Calculated properties

Within transition-state theory on ωB97M-V//r2SCAN+rVV10, the reaction O-H* + HfCp(NMe2)3 → O-Hf(C5H5)(NMe2)2* + HNMe2 (HfCp(NMe2)3 = (cyclopentadienyl)tris(dimethylamido)hafnium) at a full inhibitor layer of butanoic acid (bound by nPrCOOH + OH* → C4H7O2* + H2O; 3.4 per nm²), less one molecule per cell, on amorphous SiO2 with 4.1 OH per nm² (1.45 nm² cell, gas at 10 Pa) (remark: not checked against measurements; from a constrained structure, not a true saddle; one patch of a glass that a learned potential made; the slab has a lower form; with estimated vibrations) is found to have a log10 of the surface reaction rate constant relative to the adsorbed state, k in s⁻¹, T = 250 °C of 10.9, a log10 of the reverse rate constant in s⁻¹ at 250 °C of 3.2 and a lg of the reactive collision probability at the surface at 250 °C of 0.0.